When the Au<sub>i</sub> defect in cubic Y<sub>2</sub>O<sub>3</sub> (ground-state configuration along the migration path) is calculated with r2SCAN (remark: a rival form or path lies close; not checked against measurements), the ΔV<sub>rel</sub> (q = -1, E<sub>F</sub> = E<sub>V</sub>) is 23.7 Å3 and the Ω<sub>rel</sub> for q = -1 with E<sub>F</sub> at the conduction-band minimum is 19.4 Å3. We ran DD-r²SCAN on P<sub>Si</sub>–P<sub>Si</sub> in hafnon (HfSiO<sub>4</sub>) (most stable configuration of each charge state) (remark: the pair may not be bound; not checked against measurements) and found that its ΔV<sub>rel</sub> (q = -2, E<sub>F</sub> = E<sub>V</sub>) is 8.1 Å3, its Ω<sub>rel</sub> for q = -2 with E<sub>F</sub> at the conduction-band minimum is 0.3 Å3, its dE_f/dε_∥ ((001) biaxial strain, tension positive, charge state -2, E<sub>F</sub> = E<sub>VBM</sub>) is -142 meV/%, its rate of change of the formation energy with uniaxial-stress tensile strain along [100], q = -2, Fermi energy at the valence band edge, lowest value over orientations is -77 meV/% and its formation energy change per unit tensile strain under [100] uniaxial stress, highest value over orientations, q = -2, E<sub>F</sub> at the valence band maximum is -58 meV/%. When Al<sub>Si</sub>–Al<sub>Si</sub> in sinoite (Si<sub>2</sub>N<sub>2</sub>O) (most stable configuration of each charge state) is calculated with DD-r²SCAN (remark: not checked against measurements), the ΔV<sub>rel</sub> (q = -1, E<sub>F</sub> = E<sub>V</sub>) is 14.7 Å3 and the Ω<sub>rel</sub> for q = -1 with E<sub>F</sub> at the conduction-band minimum is 4.5 Å3. When a vanadium-on-Si substitution next to an Al-on-Si substitution in 4H-SiC (most stable configuration of each charge state) is calculated with DD-r²SCAN (remark: the pair may not be bound; not checked against measurements), the ΔV<sub>rel</sub> (q = -2, E<sub>F</sub> = E<sub>V</sub>) is 10.4 Å3, the Ω<sub>rel</sub> for q = -2 with E<sub>F</sub> at the conduction-band minimum is 9.4 Å3, the dE_f/dε_∥ ((001) biaxial strain, tension positive, charge state -2, E<sub>F</sub> = E<sub>VBM</sub>) is -254 meV/%, the rate of change of the formation energy with uniaxial-stress tensile strain along [100], q = -2, Fermi energy at the valence band edge, lowest value over orientations is -102 meV/% and the formation energy change per unit tensile strain under [100] uniaxial stress, highest value over orientations, q = -2, E<sub>F</sub> at the valence band maximum is -99 meV/%. When Sc vacancy (V<sub>Sc</sub>) diffusion in Al1 Sc1 in Pm-3m (native-atom diffusion, not impurity diffusion) is calculated with r2SCAN, the relaxation volume in the lowest-energy state is -10.7 Å3 and the relaxation volume at the saddle point is -1.2 Å3. When H<sub>i</sub>–Sc<sub>Al</sub> in wurtzite AlN (most stable configuration of each charge state) is calculated with r2SCAN (remark: not checked against measurements), the ΔV<sub>rel</sub> (q = +1, E<sub>F</sub> = E<sub>V</sub>) is 9.0 Å3, the Ω<sub>rel</sub> for q = +1 with E<sub>F</sub> at the conduction-band minimum is 15.8 Å3, the dE_f/dε_∥ ((001) biaxial strain, tension positive, charge state +1, E<sub>F</sub> = E<sub>VBM</sub>) is -113 meV/%, the rate of change of the formation energy with uniaxial-stress tensile strain along [100], q = +1, Fermi energy at the valence band edge, lowest value over orientations is -48 meV/% and the formation energy change per unit tensile strain under [100] uniaxial stress, highest value over orientations, q = +1, E<sub>F</sub> at the valence band maximum is -37 meV/%. When Sb<sub>Si</sub>–In<sub>Si</sub> in diamond cubic Si in Fd-3m (most stable configuration of each charge state) is calculated with HSE06, the Ω<sub>rel</sub> at q = 0 is 22.6 Å3, the dE_f/dε for biaxial strain in the (001) plane, tension positive, q = 0 is -174 meV/%, the minimum ∂E<sub>form</sub>/∂ε over orientations, uniaxial tension along [110] with lateral relaxation, charge state 0 is -86 meV/% and the strain derivative of the defect formation energy for uniaxial stress along [110] (tensile strain positive), charge state 0, maximum over defect orientations is -76 meV/%. We ran r2SCAN on Na<sub>i</sub>–S<sub>O</sub> in low quartz (SiO<sub>2</sub>) (most stable configuration of each charge state) (remark: not checked against measurements) and found that its Ω<sub>rel</sub> at q = 0 is 42.0 Å3. When the Ti<sub>i</sub> defect in zinc blende GaP (ground-state configuration along the migration path) is calculated with r2SCAN (remark: not checked against measurements), the ΔV<sub>rel</sub> (q = +1, E<sub>F</sub> = E<sub>V</sub>) is 12.5 Å3 and the Ω<sub>rel</sub> for q = +1 with E<sub>F</sub> at the conduction-band minimum is 9.5 Å3. We ran r2SCAN on the rearranged defect that started as H on the Al site in Al1 Cu1 in C2/m (initial site Al(4i), nearest-neighbor distance to Cu 2.50 Å, β = 125°) (remark: a host atom left its site as it relaxed) and found that its relaxation volume in a 240-site supercell is -3.8 Å3, its shortest defect–Cu distance is 1.70 Å and its displacement of the H defect atom from its original site is 1.32 Å. When the Au<sub>Zn</sub> defect in zinc blende ZnS in F-43m (most stable configuration of each charge state) is calculated with DD-r²SCAN (remark: not checked against measurements), the ΔV<sub>rel</sub> (q = -1, E<sub>F</sub> = E<sub>V</sub>) is 5.4 Å3, the Ω<sub>rel</sub> for q = -1 with E<sub>F</sub> at the conduction-band minimum is -4.5 Å3, the dE_f/dε_∥ ((001) biaxial strain, tension positive, charge state -1, E<sub>F</sub> = E<sub>VBM</sub>) is -21 meV/% and the slope of defect formation energy vs. tensile strain, uniaxial stress along [110], charge -1, Fermi level at the valence band edge is -11 meV/%. When the P<sub>i</sub> defect in Al2 Pt1 in Fm-3m (ground-state site, P displaces host Pt from its site, 8-fold Al coordination, ejected Pt off the lattice) is calculated with r2SCAN (remark: rough, from a coarse k-mesh), the relaxation volume is 6.3 Å3. When V<sub>O</sub>–C<sub>O</sub> in theta-Al<sub>2</sub>O<sub>3</sub> (ground-state configuration along the migration path) is calculated with DD-r²SCAN (remark: a rival form or path lies close; not checked against measurements), the ΔV<sub>rel</sub> (q = -2, E<sub>F</sub> = E<sub>V</sub>) is 8.3 Å3 and the Ω<sub>rel</sub> for q = -2 with E<sub>F</sub> at the conduction-band minimum is -6.1 Å3. We ran DD-r²SCAN on Re on Sn's site in rutile SnO2 (in its lowest form at each charge) (remark: not checked against measurements) and found that its ΔV<sub>rel</sub> (q = +2, E<sub>F</sub> = E<sub>V</sub>) is -4.8 Å3 and its Ω<sub>rel</sub> for q = +2 with E<sub>F</sub> at the conduction-band minimum is 12.5 Å3. We ran HSE06 on Y<sub>Ge</sub>–Y<sub>Ge</sub> in alpha-quartz GeO<sub>2</sub> in P3<sub>1</sub>21 (most stable configuration of each charge state) (remark: depends on the cell's size; not checked against measurements) and found that its Ω<sub>rel</sub> at q = 0 is 23.0 Å3, its dE_f/dε for biaxial strain in the (001) plane, tension positive, q = 0 is -72 meV/%, its minimum ∂E<sub>form</sub>/∂ε over orientations, uniaxial tension along [100] with lateral relaxation, charge state 0 is -55 meV/% and its strain derivative of the defect formation energy for uniaxial stress along [100] (tensile strain positive), charge state 0, maximum over defect orientations is 22 meV/%. When Ar at a vacancy trap on the W sublattice of N1 W1 in Pm-3m (Ar coordinated by 3 W and 7 N, host N displaced from the lattice sites) is calculated with r2SCAN (remark: rough, from a coarse k-mesh), the relaxation volume is 9.4 Å3. When Ti<sub>Si</sub>–P<sub>Si</sub> in β-Si<sub>3</sub>N<sub>4</sub> (most stable configuration of each charge state) is calculated with DD-r²SCAN (remark: not checked against measurements), the Ω<sub>rel</sub> at q = 0 is 6.0 Å3. When Ta<sub>Hf</sub>–La<sub>Hf</sub> in monoclinic HfO<sub>2</sub> (most stable configuration of each charge state) is calculated with HSE06 (remark: not checked against measurements), the Ω<sub>rel</sub> at q = 0 is 10.2 Å3, the dE_f/dε for biaxial strain in the (001) plane, tension positive, q = 0 is -181 meV/% and the formation energy change per unit tensile strain under [100] uniaxial stress, defect charge 0 is -65 meV/%. We ran r2SCAN on S trapped at a vacancy of Ti in TiAl3 in I4/mmm (S next to 3 Ti and 9 Al, one Al atom moved from its own site to a site of Ti) (remark: rough, from a coarse k-mesh) and found that its relaxation volume is -0.9 Å3. When the F<sub>i</sub> defect in C1 Ti1 in Fm-3m (minimum-energy configuration, F_C plus kicked-out C, F coordination 6 Ti + 1 C, off-lattice host C) is calculated with r2SCAN (remark: rough, from a coarse k-mesh), the relaxation volume is 9.1 Å3. When V<sub>O</sub>–La<sub>Zr</sub> in m-ZrO<sub>2</sub> (most stable configuration of each charge state) is calculated with r2SCAN (remark: not checked against measurements), the ΔV<sub>rel</sub> (q = +1, E<sub>F</sub> = E<sub>V</sub>) is 7.4 Å3, the Ω<sub>rel</sub> for q = +1 with E<sub>F</sub> at the conduction-band minimum is 7.6 Å3, the dE_f/dε_∥ ((001) biaxial strain, tension positive, charge state +1, E<sub>F</sub> = E<sub>VBM</sub>) is -102 meV/% and the slope of defect formation energy vs. tensile strain, uniaxial stress along [100], charge +1, Fermi level at the valence band edge is 1 meV/%. When the Pd<sub>i</sub> defect in zircon (ZrSiO<sub>4</sub>) (ground-state configuration along the migration path) is calculated with HSE06 (remark: a rival form or path lies close; not checked against measurements), the Ω<sub>rel</sub> at q = 0 is 11.0 Å3. When O<sub>As</sub>–Mg<sub>Ga</sub> in ZB GaAs (most stable configuration of each charge state) is calculated with DD-r²SCAN, the ΔV<sub>rel</sub> (q = -1, E<sub>F</sub> = E<sub>V</sub>) is -12.5 Å3, the Ω<sub>rel</sub> for q = -1 with E<sub>F</sub> at the conduction-band minimum is -30.6 Å3, the minimum dE_f/dε over defect orientations for biaxial tensile strain in the (001) plane, q = -1, E<sub>F</sub> at the VBM is 42 meV/%, the (dE_f/dε_∥)_max over orientations, (001) biaxial strain, tension positive, q = -1, E<sub>F</sub> = E<sub>VBM</sub> is 117 meV/%, the rate of change of the formation energy with uniaxial-stress tensile strain along [110], q = -1, Fermi energy at the valence band edge, lowest value over orientations is -17 meV/% and the formation energy change per unit tensile strain under [110] uniaxial stress, highest value over orientations, q = -1, E<sub>F</sub> at the valence band maximum is 86 meV/%. When the Au<sub>Zn</sub> defect in zinc blende ZnSe (most stable configuration of each charge state) is calculated with r2SCAN (remark: not checked against measurements), the ΔV<sub>rel</sub> (q = +1, E<sub>F</sub> = E<sub>V</sub>) is 7.1 Å3, the Ω<sub>rel</sub> for q = +1 with E<sub>F</sub> at the conduction-band minimum is 17.6 Å3, the minimum dE_f/dε over defect orientations for biaxial tensile strain in the (001) plane, q = +1, E<sub>F</sub> at the VBM is -52 meV/%, the (dE_f/dε_∥)_max over orientations, (001) biaxial strain, tension positive, q = +1, E<sub>F</sub> = E<sub>VBM</sub> is -10 meV/%, the rate of change of the formation energy with uniaxial-stress tensile strain along [110], q = +1, Fermi energy at the valence band edge, lowest value over orientations is -53 meV/% and the formation energy change per unit tensile strain under [110] uniaxial stress, highest value over orientations, q = +1, E<sub>F</sub> at the valence band maximum is 1 meV/%.